Formula & Symmetry & System & Theory & Remark & Result & experimental value \\
\hline
In2GaAlSb4 & Amm2 & -0.5% biaxial strain in the (001) plane & MACE-MPA-0 (machine-learned potential) & without LO-TO splitting & maximum zone-center phonon frequency (no LO-TO splitting) 282 1/cm & - \\
tetragonal Co$_{3}$Pd$_{5}$ & #123 & -1.5% biaxial strain in the (001) plane & DFT-PBEsol & - & DOS within ~0.2 eV of E$_{F}$ 0.991 states/eV per atom; DOS spin polarization near E$_{F}$ -65.93 %; largest local magnetic moment (spin contribution) 1.952 Bohr magnetons; E$_{MCA}$ (positive: easy axis, negative: easy plane) -0.038 meV/atom; magnetocrystalline anisotropy constant K (K > 0 for an easy axis) -0.470 MJ/m³; orbital part of the moment on the most strongly magnetic element 0.098 Bohr magnetons & - \\
orthorhombic ordered Sn$_{0.6}$Ge$_{0.4}$ & #44 & -0.5% uniaxial strain along [001] & DFT-r2SCAN & - & computed bandgap 0.00 eV & - \\
tetragonal gadolinium ditelluride & #129 & - & DFT-HSE06 & - & magnetic moment 2.32 μ_B/atom & - \\
tetragonal FeCo$_{8}$ & #139 & -1.6% uniaxial strain along [100] & DFT-r2SCAN & - & computed bandgap 0.00 eV & - \\
tetragonal TaIrNi$_{2}$ & #123 & on the lattice of TaCoNi2 & SevenNet-l3i5 (machine-learned potential) & - & polycrystalline shear modulus in the Voigt-Reuss-Hill approximation 94.84 GPa; isotropic Young's modulus in the Voigt–Reuss–Hill (VRH) scheme 263.3 GPa; C11 567.8 GPa; C12 498.3 GPa; C13 271.7 GPa; C33 449.4 GPa & - \\
Ca4Bi4O8IBr3 & Cm & -0.5% biaxial strain in the (010) plane & DFT-r2SCAN & - & hole effective mass (harmonic mean over directions) 1.814 m₀; energy difference ΔE with respect to the unstrained lattice 0.429 meV/atom; average in-plane stress (σ$_{xx}$ + σ$_{yy}$)/2 (tensile > 0) -0.477 GPa & - \\
rhombohedral Al4C3 & R-3m & +2.25% shear strain between [0001] and [11-20] & r2SCAN+rVV10 & - & hole effective mass (harmonic mean over directions) 0.743 m₀; energy difference ΔE with respect to the unstrained lattice 2.067 meV/atom; shear stress 2.607 GPa & - \\
hexagonal BaNi$_{2}$Ga & #194 & - & DFT-PBEsol & - & B$_{0}$ 69 GPa & - \\
Mg4Hg3Se3Te4 & R3m & - & PET-OMAD-S (machine-learned potential) & - & polycrystalline shear modulus in the Voigt-Reuss-Hill approximation 10.78 GPa; isotropic Young's modulus in the Voigt–Reuss–Hill (VRH) scheme 29.70 GPa; C11 60.09 GPa; C12 34.36 GPa; C13 28.30 GPa; C33 60.31 GPa & - \\
cubic Co$_{4}$P$_{6}$N$_{12}$O & #217 & - & DFT-r2SCAN & not the ground state & ρ 3.925 g/cm3; average nearest-neighbor distance ⟨d$_{NN}$⟩ 1.715 Å; a 8.002 Å; average distance from the Co site to its 4 nearest neighbors 2.036 Å & - \\
monoclinic CsK$_{2}$Ag$_{3}$C$_{6}$ & #12 & - & MACE-MPA-0 (machine-learned potential) & - & B$_{0}$ 33 GPa & - \\
V2C & P-3m1 & - & DFT-r2SCAN & - & C33 485.6 GPa; C44 78.30 GPa; Voigt-Reuss-Hill Poisson ratio ν$_{VRH}$ 0.287; aggregate compressional wave velocity V$_{P}$ 8.220 km/s; polycrystalline transverse sound velocity 4.496 km/s; θ$_{D}$ from the mean sound velocity 676.1 K & VC0.5 (alloy, orthorhombic, Pbcn): Debye temperature 490 K (calorimetric) \\
Nb2Co4AlGa & P4/mmm & P4/mmm order with 100% unlike pairs & PET-OMat-S (machine-learned potential) & - & atomic volume 13.3 Å^3/atom & - \\
cubic Pd$_{3}$In & #221 & - & WC & - & DOS within ~0.2 eV of E$_{F}$ 0.857 states/eV per atom; average band velocity magnitude at E$_{F}$ 3.410 10⁵ m/s & - \\
trigonal NbPt$_{4}$Se$_{8}$Te$_{2}$ & #156 & - & HSE06+D3(BJ) & doubtful: it includes the strain energy of another functional's geometry & ΔH$_{f}$ -0.41 eV/atom & - \\
δ-AuSn & - & -2% biaxial strain in the (0001) plane & DFT-r2SCAN & - & a 4.273 Å; lattice parameter c 5.679 Å; ρ 11.67 g/cm3; average nearest-neighbor distance ⟨d$_{NN}$⟩ 2.843 Å; shortest Au–X distance (X in the first shell) 2.840 Å; perpendicular strain ε$_{⊥}$ along the (0001) normal 1.652 % & unstrained AuSn (NiAs type, P63/mmc): a = 4.32, c = 5.52 Å, density 11.6 g/cm³ \\
tetragonal ordered Cr$_{4}$In$_{0.5}$Ga$_{0.5}$ & #83 & - & AM05 & - & magnetic moment 0.00 μ_B/atom & - \\
trigonal In$_{3}$AlGa$_{2}$As$_{3}$Sb$_{3}$ & #157 & - & PET-MAD-S 1.6 (machine-learned potential) & - & ΔH$_{f}$ -0.31 eV/atom & - \\
B19 VPt & - & at 2.5 GPa & WC & - & computed bandgap 0.00 eV & - \\
ZrPtSe3Te & Cm & at 1 GPa & HSE06+D3(BJ) & - & DOS within ~0.2 eV of E$_{F}$ 0.089 states/eV per atom & - \\
tetragonal SrCuZnAs$_{2}$ & #119 & - & DFT-r2SCAN & - & ρ 5.935 g/cm3; average nearest-neighbor distance ⟨d$_{NN}$⟩ 2.663 Å; a 4.015 Å; lattice parameter c 12.71 Å; average distance from the Cu site to its 4 nearest neighbors 2.504 Å & - \\
CuSbS2 & R3m & - & DFT-PBEsol & - & computed minimum direct band gap 1.172 eV & CuSbS2 (Pnma): smallest direct gap 1.6 eV (300 K, optical absorption) \\
cubic plutonium monosilicide & #216 & - & DFT-PBEsol & not the ground state & computed bandgap 0.00 eV & - \\